First-principles data

With rev-vdW-DF2//r2SCAN+rVV10, we obtain for the etch step (*O)2Si(OH)2 + H3PO4(g) → (*O)Si(OH)2(OPO(OH)2) + *OH (H3PO4 breaking the Si-O back bond; once the site has reacted with 1 H2O) on amorphous SiO2 with 4.1 OH per nm² (at the Si that starts bonded to O at 1.61, O at 1.63, O at 1.63 and O at 1.63 Å, whose 1.63 Å bond breaks, 1.45 nm² cell) (remark: not checked against measurements; one patch of a glass that a learned potential made; one site of one small amorphous model; the surface is metastable, as it has a lower form) a reactant adsorption energy (negative if bound) of -1.40 eV, a ΔE (separated reactants → product) of -0.92 eV and a relative energy of the product at the best site found (separated reactants as zero) of -1.14 eV. Calculations on the reaction Si-H* + AlEt3 → Si-AlEt2* + C2H6 (ligand exchange on a hydrogen-ended surface) on Si(100)-(2×1), with one H on each dimer atom (1.18 nm² cell) with rev-vdW-DF2//r2SCAN+rVV10 (remark: not checked against measurements) yield an adsorption energy before reaction (negative if bound) of -0.67 eV, an E_rxn (separated products vs. separated reactants) of -0.93 eV, a reaction energy to the adsorbed product state, referenced to the separated reactants, before desorption of -1.14 eV and a desorption energy of the gas-phase product of 0.20 eV.